First-principles data

1. Pd4Se3S5 (P3m1): r2SCAN+D3(BJ) DOS near E_F (about ±0.4 eV) 0.331 states/eV per atom, maximum zone-centre phonon frequency ω_max of the modelled cell 319.0 cm⁻¹, enthalpy of mixing ΔH_mix from the P3̄m1 end members PdSe₂ and PdS₂ 4.001 meV per atom
2. Ta5V (P4/mmm): DFT (r2SCAN) DOS near E_F (about ±0.4 eV) 1.339 states/eV per atom
3. AlTi₃N₂ (No. 194), in the Ti₃GaN₂ lattice: hybrid DFT (HSE06) DOS near E_F (about ±0.4 eV) 0.355 states/eV per atom
4. PbCuSeTe (No. 38): rVV10 DOS near E_F (about ±0.4 eV) 0.478 states/eV per atom, maximum zone-centre phonon frequency ω_max of the modelled cell 177.7 cm⁻¹
5. HfMoTe4 (P2): rVV10 DOS near E_F (about ±0.4 eV) 0.727 states/eV per atom, maximum zone-centre phonon frequency ω_max of the modelled cell 214.6 cm⁻¹
6. TaPtAl2 (Cmmm): hybrid DFT (HSE06) DOS near E_F (about ±0.4 eV) 0.360 states/eV per atom, maximum zone-centre phonon frequency ω_max of the modelled cell 346.6 cm⁻¹
7. PdNiFe₂ (No. 12): hybrid DFT (HSE06) DOS near E_F (about ±0.4 eV) 0.450 states/eV per atom, spin polarisation near the Fermi level -53.51 %, largest local magnetic moment (spin contribution) 3.368 μ_B
8. CGe₂Pb₅ (No. 121): DFT (r2SCAN) DOS near E_F (about ±0.4 eV) 0.238 states/eV per atom, maximum zone-centre phonon frequency ω_max of the modelled cell 440.9 cm⁻¹